r²SCAN predicts that a Zn atom (bonded to 4 O; 3.94 Å from the defect) at an O vacancy holding two H (charge +2; as one H on metal and a hydroxyl; the missing O was bonded to 2 In and 2 Zn; nearest metals Zn at 1.9 Å, Zn at 1.9 Å, In at 2.6 Å, In at 2.9 Å and Zn at 3.3 Å) in amorphous In-Zn-O with In:Zn = 1:5 (remark: not checked against measurements; a learned potential made the glass; without the cell's charged background, about 0.2 eV higher per unit of positive charge; with the core hole its sign may differ) has a ΔEB(Zn 1s, initial state) with respect to the pristine-film Zn average of 0.06 eV and an initial-state Zn 1s core-level binding energy shift relative to the same atom in the defect-free structure of -0.12 eV. r²SCAN predicts that a Zn atom (bonded to 4 O; 3.74 Å from the defect) at interstitial H (charge -1; as a hydroxyl; nearest metals Zn at 2.3 Å, Ga at 2.4 Å, Ga at 2.5 Å, Ga at 2.7 Å and Ga at 2.8 Å) in amorphous Ga-Zn-O with Ga:Zn = 2:1 (remark: not checked against measurements; a learned potential made the glass; metals trap two of the electrons; includes a lasting rearrangement of the glass; without the cell's charged background, about 0.2 eV higher per unit of positive charge; with the core hole its sign may differ) has a ΔEB(Zn 1s, initial state) with respect to the pristine-film Zn average of -0.06 eV and an initial-state Zn 1s core-level binding energy shift relative to the same atom in the defect-free structure of 0.10 eV. r²SCAN gives a Zn atom (bonded to 4 O; 3.54 Å from the defect) at an O vacancy holding one H (charge +1; as H on metal; the missing O was bonded to 1 Ga and 3 Zn; nearest metals Ga at 1.7 Å, Zn at 2.0 Å, Zn at 2.3 Å, Zn at 2.4 Å and Zn at 3.4 Å) in amorphous Ga-Zn-O with Ga:Zn = 1:5 (remark: not checked against measurements; a learned potential made the glass; without the cell's charged background, about 0.2 eV higher per unit of positive charge; with the core hole its sign may differ) a ΔEB(Zn 1s, initial state) with respect to the pristine-film Zn average of 0.25 eV and an initial-state Zn 1s core-level binding energy shift relative to the same atom in the defect-free structure of 0.08 eV.